DFT results

Crystal; Space group; System; Functional; Remark; Maximum displacement of a host atom from its unrelaxed position [angstrom]
Sr2CrNbO6; C2/m; neutral O interstitial, 30-atom cell; r²SCAN; not the ground state; 0.639
barium bismuth oxyborate; C2/m; Oᵢ[0], periodic cell with 42 atoms; HSE; -; 0.395
PbZrO3; P21/c; neutral O interstitial, 40-atom cell; HSE; -; 0.609
PbBi₃Fe₃TiO₁₂; P1; V_{O}[0] (site 12 of 12), periodic cell with 40 atoms; r²SCAN; not the ground state; 0.382
Ca₂NiAgC; P4/mmm; V_{Ca}[0], periodic cell with 30 atoms; r²SCAN; -; 0.926
La₈GeTe₄S₃; R-3m; Teᵢ[0], periodic cell with 32 atoms; r²SCAN; -; 2.632
barium thiosilicate; P2₁/m; Liᵢ[0], periodic cell with 28 atoms; r²SCAN; -; 0.322
HgZnC₄N₄Se₄; P1; Nᵢ[0], periodic cell with 28 atoms; HSE; -; 0.719
NbRhPtZn; I-4m2; Hᵢ[0], periodic cell with 32 atoms; r²SCAN; -; 0.061
MgZn₂SeTe₂; P3m1; Znᵢ[0], periodic cell with 24 atoms; r²SCAN; -; 0.237
TiMnGaC; P6₃mc; Gaᵢ[0], periodic cell with 32 atoms; GGA-PBEsol; doubtful: the result may have an error that comes from the set-up or the analysis; 1.637
SnGe₄SSe₄; Cm; Oᵢ[0], periodic cell with 30 atoms; GGA-PBEsol; -; 0.642
VNbMo2O10; P4mm; neutral H interstitial, 28-atom cell; r²SCAN; -; 0.468
SrFeO₆I; P312; Iᵢ[0], periodic cell with 27 atoms; HSE; not the ground state; 0.412
Ca2AgO6I; R3; neutral Li interstitial, 30-atom cell; GGA-PBEsol; -; 0.548
Ga₂AlB₅N₈; Pm; Liᵢ[0], periodic cell with 32 atoms; r²SCAN; -; 0.145
HfNbPtS₆; P3m1; Ptᵢ[0], periodic cell with 36 atoms; r2SCAN+D3(BJ); -; 0.094
RbSnBi; P6₃mc; Oᵢ[0], periodic cell with 24 atoms; r²SCAN; -; 0.363
Ga₂AlP₂As; Pmm2; Oᵢ[0], periodic cell with 24 atoms; GGA-PBEsol; -; 0.417
Nb₂MoGa₂; P4/mbm; Hᵢ[0], periodic cell with 30 atoms; r²SCAN; -; 0.061
Ge2Si3C3; Pm; neutral Si-on-Ge antisite (site 2 of 2), 32-atom cell; r²SCAN; -; 0.275
CoPd₆Zn; P4/mmm; Oᵢ[0], periodic cell with 32 atoms; r²SCAN; -; 0.257
Ge₂Sb₄STe₇; Cm; Hᵢ[0], periodic cell with 42 atoms; rVV10; -; 0.494
YPdGa₂Al₄; P4/mmm; Yᵢ[0], periodic cell with 32 atoms; r²SCAN; -; 0.238
CuZnCr₄S₈; I-4m2; Cuᵢ[0], periodic cell with 28 atoms; r²SCAN; -; 0.235
MnCr₂GeS₆; R3; Hᵢ[0], periodic cell with 30 atoms; r²SCAN; -; 0.313
Mg₃La₄Ag; P4/mmm; Nᵢ[0], periodic cell with 32 atoms; GGA-PBEsol; -; 0.260
Cs₃RbAg₂P₂; Pm; Rb_{Ag}[0], periodic cell with 32 atoms; r²SCAN; -; 0.438
RbNiInCl6; P312; neutral Rb interstitial, 27-atom cell; r²SCAN; -; 0.304
In₃GaAl₃N₇; Cm; Nᵢ[0], periodic cell with 42 atoms; HSE; -; 0.732
Fe₁₃Ga₉; C2/m; Hᵢ[0], periodic cell with 44 atoms; r²SCAN; -; 0.340
PbSn4Se5; C2/m; neutral H interstitial, 30-atom cell; r²SCAN; -; 0.508